Computed values

| Formula | Space group | Theory | Remark | Formation energy from the elements [eV per atom] |
|---|---|---|---|---|
| Sc4Te5Se | C2 | OFR2 | doubtful: it includes the strain energy of another functional's geometry | -1.4 |
| PdSe2 | Pa-3 | MACE-MPA-0 (machine-learned potential) | - | -0.3 |
| VHfTi8Ge6 | I-42m | r2SCAN meta-GGA | - | -0.7 |
| Al2Zn2Y | I4/mmm | r2SCAN+SOC | - | -0.5 |